First-principles data

* 1T-NbSe₂: r²SCAN+rVV10 barrier to sliding 2.99 meV/Å², barrier to sliding, at the harder gap if there are two 2.99 meV/Å²